DFT results

With PBEsol, we obtain for rhombohedral In₃La₃O₁₂Sc₂ (R3, No. 146) (remark: doubtful) an orientationally averaged effective hole mass (harmonic average) of 5.030 m_e.
With PBEsol, we obtain for triclinic ordered Hg₀.₂Zn₀.₅Cd₀.₃S₀.₂Te₀.₈ (P1, No. 1) an orientationally averaged effective hole mass (harmonic average) of 0.137 m_e and a ΔH_mix relative to HgZn₄STe₄ (I-4) and HgCd₄STe₄ (I-4) of 2.882 meV/atom.